First-principles data

Crystal; Case; Method; Remark; Interaction energy (2.6 Å apart) [eV]; Interaction energy (2.8 Å apart) [eV]; Interaction energy (3 Å apart) [eV]; Interaction energy (3.25 Å apart) [eV]; Interaction energy (3.5 Å apart) [eV]; Interaction energy (3.75 Å apart) [eV]
an isolated pair of neutral Xe and Ba atoms; lowest electronic state found, relative to the separate atoms; scalar-relativistic MP2; not checked against measurements; 2.551; 1.403; 0.795; 0.420; 0.242; 0.146